We ran r2SCAN+rVV10 on Ta3CN2 [P-62m] (partner: Cu(111)) and found that its DFT (r2SCAN+rVV10) work of adhesion to the copper (111) surface is 2.91 J/m2, its W_ad/W_coh with Cu(111) (r²SCAN+rVV10) is 0.78 and its excess energy per unit area of the interface with copper (111) at the r²SCAN+rVV10 level is 2.21 J/m2.